First-principles data

PBEsol gives tetragonal MgLaSn in I4/mmm a C33 of 112.2 GPa, a C44 of 24.65 GPa, a Poisson's ratio (Voigt–Reuss–Hill average) of 0.244, a speed of sound (longitudinal, polycrystalline) of 4.226 km s⁻¹, a S-wave velocity of the polycrystalline material of 2.460 km s⁻¹ and a θD from the mean sound velocity of 267.9 K. PBEsol gives LaSc2In3N6 in P3m1 a C33 of 331.3 GPa, a C44 of 77.16 GPa, a Poisson's ratio (Voigt–Reuss–Hill average) of 0.282, a speed of sound (longitudinal, polycrystalline) of 6.434 km s⁻¹, a S-wave velocity of the polycrystalline material of 3.545 km s⁻¹ and a θD from the mean sound velocity of 501.9 K. HSE06 gives tetragonal CuAlI4 in I-4 a C33 of 15.54 GPa, a C44 of 8.07 GPa, a Poisson's ratio (Voigt–Reuss–Hill average) of 0.172, a speed of sound (longitudinal, polycrystalline) of 1.772 km s⁻¹, a S-wave velocity of the polycrystalline material of 1.115 km s⁻¹ and a θD from the mean sound velocity of 106.5 K. PBEsol predicts that HfLi3CuZn in R3m has a C33 of 86.45 GPa, a C44 of 36.59 GPa, a Poisson's ratio (Voigt–Reuss–Hill average) of 0.268, a speed of sound (longitudinal, polycrystalline) of 4.092 km s⁻¹, a S-wave velocity of the polycrystalline material of 2.303 km s⁻¹ and a θD from the mean sound velocity of 315.2 K. HISS gives MnAlSi in I4mm a C33 of 337.3 GPa, a C44 of 236.6 GPa, a Poisson's ratio (Voigt–Reuss–Hill average) of 0.173, a speed of sound (longitudinal, polycrystalline) of 9.091 km s⁻¹, a S-wave velocity of the polycrystalline material of 5.715 km s⁻¹ and a θD from the mean sound velocity of 829.4 K. SG4 predicts that hexagonal CrCo2 in P6_3/mmc has a C33 of 557.0 GPa, a C44 of 118.2 GPa, a Poisson's ratio (Voigt–Reuss–Hill average) of 0.281, a speed of sound (longitudinal, polycrystalline) of 7.131 km s⁻¹, a S-wave velocity of the polycrystalline material of 3.933 km s⁻¹ and a θD from the mean sound velocity of 599.3 K. PBEsol gives tetragonal LaAuN in P4/nmm a C33 of 217.4 GPa, a C44 of 53.60 GPa, a direction-averaged Drude plasma frequency of 4.178 eV, an in-plane Drude plasma frequency of 3.769 eV, a Drude ħω_p (c-axis component) of 4.894 eV and a direction-averaged resistivity scaling figure of merit (ρ0λ) of 17.63 10⁻¹⁶ Ω m². PBEsol predicts that trigonal Ir3Si2 in P-3m1 has a C33 of 313.8 GPa, a C44 of 144.3 GPa, a direction-averaged Drude plasma frequency of 6.378 eV, an in-plane Drude plasma frequency of 6.658 eV, a Drude ħω_p (c-axis component) of 5.780 eV and a direction-averaged resistivity scaling figure of merit (ρ0λ) of 12.93 10⁻¹⁶ Ω m². As measured, ScAlO3 (Pnma) has a longitudinal speed of sound of 9.25 km/s (polycrystal, bulk density 4.15 g/cm3) and a transverse speed of sound of 4.86 km/s (polycrystal, bulk density 4.15 g/cm3). PBEsol predicts that rhombohedral ScAlO3 in R3c has a C33 of 252.0 GPa, a C44 of 104.2 GPa, a max. Γ phonon freq. (computed cell) of 699.9 cm-1, a Poisson's ratio (Voigt–Reuss–Hill average) of 0.269, a speed of sound (longitudinal, polycrystalline) of 8.958 km s⁻¹ and a S-wave velocity of the polycrystalline material of 5.032 km s⁻¹. HSE03 predicts that tetragonal Sc3Pd2Cu in P4/mmm has a C33 of 172.8 GPa, a C44 of 44.77 GPa, a Poisson's ratio (Voigt–Reuss–Hill average) of 0.300, a speed of sound (longitudinal, polycrystalline) of 5.173 km s⁻¹, a S-wave velocity of the polycrystalline material of 2.766 km s⁻¹ and a θD from the mean sound velocity of 351.9 K. PBEsol predicts that Rh4PtAl5 in P4/mmm has a C33 of 260.3 GPa, a C44 of 112.8 GPa, a Poisson's ratio (Voigt–Reuss–Hill average) of 0.318, a speed of sound (longitudinal, polycrystalline) of 5.947 km s⁻¹, a S-wave velocity of the polycrystalline material of 3.071 km s⁻¹ and a θD from the mean sound velocity of 431.1 K. HSE06 predicts that CaPtZn2 in P4/mmm has a C33 of 99.79 GPa, a C44 of 26.26 GPa, a Poisson's ratio (Voigt–Reuss–Hill average) of 0.333, a speed of sound (longitudinal, polycrystalline) of 3.591 km s⁻¹, a S-wave velocity of the polycrystalline material of 1.797 km s⁻¹ and a θD from the mean sound velocity of 227.0 K. PBEsol predicts that BaSnF6 in R-3m has a C33 of 111.5 GPa, a C44 of 17.16 GPa, a Poisson's ratio (Voigt–Reuss–Hill average) of 0.320, a speed of sound (longitudinal, polycrystalline) of 4.074 km s⁻¹, a S-wave velocity of the polycrystalline material of 2.098 km s⁻¹ and a θD from the mean sound velocity of 283.8 K. PBEsol gives hexagonal MgNi2In in P6_3/mmc a C33 of 260.6 GPa, a C44 of 32.32 GPa, a Poisson's ratio (Voigt–Reuss–Hill average) of 0.317, a speed of sound (longitudinal, polycrystalline) of 4.984 km s⁻¹, a S-wave velocity of the polycrystalline material of 2.579 km s⁻¹ and a θD from the mean sound velocity of 349.7 K. PBEsol predicts that rhombohedral In2Ga5P3As4 in R3m has a C33 of 142.5 GPa, a C44 of 34.17 GPa, a Poisson's ratio (Voigt–Reuss–Hill average) of 0.261, a hardness (Vickers, empirical estimate) of 5.921 GPa, a speed of sound (longitudinal, polycrystalline) of 4.930 km s⁻¹ and a S-wave velocity of the polycrystalline material of 2.802 km s⁻¹. vdW-DF2 predicts that trigonal ordered Mg0.25Zn0.75Se0.5Te0.5 in P3m1 has a C33 of 78.98 GPa, a C44 of 14.45 GPa, a Poisson's ratio (Voigt–Reuss–Hill average) of 0.299, a speed of sound (longitudinal, polycrystalline) of 3.719 km s⁻¹, a S-wave velocity of the polycrystalline material of 1.992 km s⁻¹ and a θD from the mean sound velocity of 213.7 K. PBEsol gives tetragonal Sc2N in I4_1/amd a C33 of 166.4 GPa, a C44 of 88.79 GPa, a direction-averaged Drude plasma frequency of 2.801 eV, an in-plane Drude plasma frequency of 2.513 eV, a Drude ħω_p (c-axis component) of 3.302 eV and a direction-averaged resistivity scaling figure of merit (ρ0λ) of 14.32 10⁻¹⁶ Ω m². PBEsol predicts that Ti2VB2 in P4/mbm has a C33 of 368.1 GPa, a C44 of 173.6 GPa, a Poisson's ratio (Voigt–Reuss–Hill average) of 0.206, a speed of sound (longitudinal, polycrystalline) of 9.084 km s⁻¹, a S-wave velocity of the polycrystalline material of 5.525 km s⁻¹ and a θD from the mean sound velocity of 821.1 K. PBEsol predicts that tetragonal CoPtNi2N in P4/mmm (remark: not the ground state) has a C33 of 417.2 GPa, a C44 of 84.61 GPa, a max. Γ phonon freq. (computed cell) of 690.2 cm-1, a largest local magnetic moment (spin contribution) of 1.271 μ_B, a Poisson's ratio (Voigt–Reuss–Hill average) of 0.349 and a speed of sound (longitudinal, polycrystalline) of 5.526 km s⁻¹. PBEsol gives tetragonal Ca2Na2SeTeF2 in P4mm a C33 of 73.85 GPa, a C44 of 16.48 GPa, a Poisson's ratio (Voigt–Reuss–Hill average) of 0.309, a speed of sound (longitudinal, polycrystalline) of 4.338 km s⁻¹, a S-wave velocity of the polycrystalline material of 2.282 km s⁻¹ and a θD from the mean sound velocity of 277.5 K. HSE06 predicts that tetragonal CaPd3B in P4mm has a C33 of 167.0 GPa, a C44 of 8.05 GPa and a Poisson's ratio (Voigt–Reuss–Hill average) of 0.413. N12 predicts that CoNiP in P4/nmm has a C33 of 481.1 GPa, a C44 of 69.30 GPa, a Poisson's ratio (Voigt–Reuss–Hill average) of 0.340, a speed of sound (longitudinal, polycrystalline) of 6.865 km s⁻¹, a S-wave velocity of the polycrystalline material of 3.380 km s⁻¹ and a θD from the mean sound velocity of 513.0 K. HSE06 predicts that tetragonal AlRh2NiC in P4/mmm has a C33 of 373.4 GPa, a C44 of 27.41 GPa, a Poisson's ratio (Voigt–Reuss–Hill average) of 0.369, a speed of sound (longitudinal, polycrystalline) of 6.322 km s⁻¹, a S-wave velocity of the polycrystalline material of 2.879 km s⁻¹ and a θD from the mean sound velocity of 423.2 K. PBEsol predicts that tetragonal ordered Hf1.5Ti0.5Pd in P4mm has a C33 of 178.0 GPa, a C44 of 82.19 GPa, a direction-averaged Drude plasma frequency of 4.305 eV, an in-plane Drude plasma frequency of 4.570 eV, a Drude ħω_p (c-axis component) of 3.717 eV and a direction-averaged resistivity scaling figure of merit (ρ0λ) of 12.78 10⁻¹⁶ Ω m².